First-principles data

Ir₂PtCuCo₂Si₆ (space group Pm)
functional: DFT (r2SCAN)
remark: doubtful: the cells may differ in a second way, such as a distortion that only some of them made, so their differences needn't come from the stated change
V/N: 14 A^3/atom

InAl2B2As5 (space group P1), P1 order with 50% unlike pairs
functional: hybrid DFT (HSE06)
V/N: 20 A^3/atom

CSe₂ (space group P4₂/mnm)
functional: r²SCAN+rVV10+SOC
V/N: 30 A^3/atom

PtNi₂Co₂Fe (space group Cm)
functional: PET-OMat-S (machine-learned potential)
V/N: 12 A^3/atom

PdK₂ (space group P6/mmm)
functional: hybrid DFT (HSE06)
V/N: 31 A^3/atom

ZnMgSe₂ (space group P6̄m2)
functional: DFT-PBEsol
V/N: 23 A^3/atom

PdCo₄Ni₂ (space group R3m)
functional: DFT-PBEsol
V/N: 11 A^3/atom

IrTa₉ (space group C2/m), +1% uniaxial strain parallel to [010]
functional: DFT-PBEsol
V/N: 17 A^3/atom

Pd₂La₃Ge₄ (space group C2/m), +1% uniaxial strain parallel to [010]
functional: DFT (r2SCAN)
V/N: 23 A^3/atom

ZnSnSe₂ (space group P3m1)
functional: HSE06+D3(BJ)
V/N: 26 A^3/atom

BiPd₃ (space group I4/mmm)
functional: hybrid DFT (HSE06)
V/N: 17 A^3/atom

AuBaF₅ (space group P1̄)
functional: DFT-PBEsol
V/N: 20 A^3/atom

C₅H₅Cl₃Zr (space group P2₁/m), at a pressure of 1.5 GPa
functional: HSE06+D3
V/N: 14 A^3/atom

V₅S₄Se₆ (space group P3m1)
functional: rev-vdW-DF2
V/N: 18 A^3/atom

NiCo₂Fe₃Mn₆ (space group Cm), (001) plane strained biaxially by +1.5%
functional: DFT-PBEsol
V/N: 10 A^3/atom

SrNiPb2 (space group Cmcm), at 1.5 GPa
functional: DFT (r2SCAN)
V/N: 26 A^3/atom